PBEsol ΔSCF on r²SCAN+rVV10 geometries predicts that a Hf atom (bonded to 4 N, and to O of the surface) of intact adsorbed Hf(NMe2)4 on a-HfO2 (6.7 OH/nm²) (areal coverage of 0.84 per square nanometer) (remark: its lab check passed, but had no case like this; one small patch, and a learned potential made the glass; its calibration, in a metal, may not carry over; at best metastable, as a reacted form is lower; a bond of the surface opens; less sure for a transition metal in a compound) has a Hf 4f7/2 core-level binding energy (CLBE, from the surface's pre-adsorption vacuum level, aligned to one measured peak) of 19.75 eV.

PBEsol ΔSCF on r²SCAN+rVV10 geometries gives a Hf atom (in a molecule with no bond to the surface; bonded to 4 N) of intact adsorbed Hf(NEt2)4 on α-cristobalite SiO2(101) slab with single (Q3) silanols at a coverage of 4.9 nm⁻² (areal coverage of 0.61 per square nanometer) (remark: its lab check passed, but had no case like this; its calibration, in a metal, may not carry over; at best metastable, as a reacted form is lower; less sure for a transition metal in a compound) a Hf 4f7/2 core-level binding energy (CLBE, from the surface's pre-adsorption vacuum level, aligned to one measured peak) of 20.35 eV.